{"compound": "NaNbS2", "space_group": "P6_3/mmc", "method": "the RPA on a reaction (on r2SCAN's orbitals)", "ΔE_RPA for loss of S(s) [eV per S atom]": 2.48}
{"compound": "LiSbS", "space_group": "P4/nmm", "method": "the RPA on a reaction (on r2SCAN's orbitals)", "ΔE_RPA for loss of S(s) [eV per S atom]": 0.22}